Computed values

Task: estimate the r2SCAN result for CdFeO₃ in R3̄.
Answer: maximum on-site magnetic moment 3.25 μB, saturation magnetic polarisation J_s 0.81 T, abs((N_↑ − N_↓)/(N_↑ + N_↓)) at E_F 100 % and ferromagnetic stabilization energy relative to the lowest competing magnetic order 2 meV per magnetic atom

Task: estimate the r²SCAN+rVV10 result for RbNi₂AlO₆ in P3̄1m.
Answer: modulus of rigidity (G) 36 GPa and Young's modulus (Y) 94 GPa

Q: What does r2SCAN give for SrAlNbO₅ in C2/c?
A: The magnetic moment is 0.00 μB per atom.

Task: estimate the r2SCAN result for Ba₃Al₂Sn₂ in Immm.
Answer: theoretical band-gap energy 0.00 eV

Q: What does r2SCAN give for La2CuAgSb4 in P-4m2?
A: The heat of formation is -0.82 eV/atom.

Q: What does r2SCAN give for NaSr₂ReH₆ in Fm3̄m?
A: The heat of formation is -0.48 eV/atom.

Q: What does r2SCAN give for Rh₃Tl₄Pb₂ in I4/mcm?
A: The volume per atom is 21.7 Å³/atom.

Task: estimate the r2SCAN result for Au₂In₂Sn in P6₃/mmc.
Answer: bulk modulus K 76 GPa